Within DFT (PBE), GeSi$_{3}$ (P3m1) is found to have an orientationally averaged effective hole mass (harmonic average) of 0.195 m_0.
BaAl$_{2}$HfO$_{6}$ (P4/mmm) was studied in DFT (r2SCAN), where its orientationally averaged effective hole mass (harmonic average) equals 2.109 m_0.
Li$_{2}$MgSi$_{2}$O$_{6}$ (R$\bar{3}$) was studied in DFT (PBE), where its orientationally averaged effective hole mass (harmonic average) equals 2.778 m_0.
KLaHf2O6 (P4/mmm) was studied in r²SCAN+D3(BJ)-ATM (remark: doubtful), where its orientationally averaged effective hole mass (harmonic average) equals 1.632 m_0.